crystal  system  functional  remark  result
AlMe3 adsorbed on Si(111), with one OH on each top Si atom  intact molecule, surface coverage 0.87 nm^-2  ωB97M-V//r2SCAN+rVV10  not checked against measurements; an idealized termination; counts from the monomer, though the vapour can be largely dimers  adsorption energy (negative if bound) -1.12 eV
gas-phase electron-impact dissociative ionization HfCl$_4$(PH$_3$) + e⁻ → Cl⁺ + HfCl$_3$(PH$_3$) + 2e⁻  -  B2GP-PLYP-D3(BJ)//ωB97X-D3(BJ)  not checked against measurements  thermochemical threshold energy at 0 K 18.04 eV